First-principles data

## Mn3FeNi4 in P4/mmm
r2SCAN results
remark: without LO-TO splitting
highest zone-center phonon: 272 cm-1

## Sc₃Y₄BN₈ in No. 156
PET-OMAD-S (machine-learned potential) results
remark: without LO-TO splitting
highest zone-center phonon: 1173 cm-1

## Ca₂LuAgTe₄ (calcium lutetium silver telluride) in No. 10
PET-MAD-S 1.6 (machine-learned potential) results
remark: without LO-TO splitting
highest zone-center phonon: 207 cm-1

## HfTi₂Fe₃Ir₃Ga₃ in No. 44
PET-OMat-S (machine-learned potential) results
remark: without LO-TO splitting
highest zone-center phonon: 285 cm-1

## SrZn₂Te₃ (strontium zinc telluride) in No. 164
PET-OMat-S (machine-learned potential) results
remark: without LO-TO splitting
highest zone-center phonon: 143 cm-1

## Ta-Cu compound TaCu in No. 221
EAM (force field) results
remark: without LO-TO splitting
highest zone-center phonon: 215 cm-1

## Y-Mn-Co compound YMn₂Co₂ in No. 139
MACE-MPA-0 (machine-learned potential) results
remark: not the ground state; without LO-TO splitting
highest zone-center phonon: 210 cm-1

## In-Al compound InAl₂ in No. 164, -2% biaxial strain in the (0001) plane
WC results
remark: without LO-TO splitting
highest zone-center phonon: 256 cm-1